First-principles data

ωB97M-V//ωB97X-D3(BJ) predicts that the post-reaction complex for the gas-phase ligand metathesis WH₂Br₃ + AlH₃ → WH₃Br₂ + AlH₂Br (multiplicity = 2) (remark: not checked against measurements; strong spin-orbit coupling is left out) has an enthalpy at 298 K relative to the separated reactants of -190.9 kJ/mol. BEEF-vdW on rev-vdW-DF2 geometries gives an ordered monolayer of the carboxylic acid C11H5F17O2 (R-COOH → RCOO* + H*, R = 1H,1H,2H,2H-perfluorodecyl, H* on a surface anion) on bare tetragonal SrTiO3(001), TiO2-ended (1.65 molecules per nm², 1 per cell) (remark: not checked against measurements) a reaction energy per molecule (from the uncoated surface and the gas, negative if favourable) of -2.66 eV. DD-PBE0 on HSE06 geometries gives a Ta dopant on a Ga site in gallium monoarsenide (GaAs) (charge 0, spin 1, about Td symmetry, nucleus: As with 4 Ga at 2.45 to 2.46 Å, 6.2 Å from the atom with the most spin, mean of 12 alike) (remark: the isotropic part lacks core polarization) an isotropic ⁷⁵As hyperfine coupling a of 5.14 MHz and an axial ⁷⁵As hyperfine coupling b (A∥ = a + 2b) of 0.49 MHz. PBEsol ΔSCF on r²SCAN+rVV10 geometries predicts that a Pt atom (in C9H15Pt; bonded to 8 C) of the adsorbed product of the step Pt(MeCp)Me3 → C9H15Pt* + H* (Pt(MeCp)Me3 dissociates at a C-H bond of the ring's methyl) on Pt(111) surface with a 1/4 ML (2×2) oxygen overlayer in fcc hollow sites (surface concentration Γ = 0.94 nm⁻²) (remark: its lab check passed, but had no case like this; the program warned about the relaxation's electronic state; the product may have lower forms; less sure for a transition metal in a compound) has a core-level Pt 4f7/2 binding energy (from the Fermi level, calibrated to one measured line) of 72.74 eV and a core-level Pt 4f7/2 binding-energy shift (relative to the substrate's own line) of 1.68 eV.